{"formula": "CuMnCrSe4", "sg": "No. 74", "xc": "r2SCAN", "⟨q_Bader⟩(Cu) [e]": 0.49, "⟨q_Bader⟩(Mn) [e]": 1.18, "⟨q_Bader⟩(Cr) [e]": 1.26, "⟨q_Bader⟩(Se) [e]": -0.73}
{"formula": "BaAgCuCl5", "sg": "No. 15", "xc": "r²SCAN+U+rVV10", "DOS at the Fermi level [per eV per atom]": 0.26}
{"formula": "Nb6InSn", "sg": "No. 200", "xc": "r2SCAN", "total magnetic moment per atom [Bohr magnetons per atom]": 0.14}
{"formula": "La5As2O10Br", "sg": "No. 12", "xc": "r2SCAN", "energy above hull (E_hull) [meV atom⁻¹]": 0.0, "atomization energy per atom [eV per atom]": 6.15, "mass density [g/cm³]": 5.88}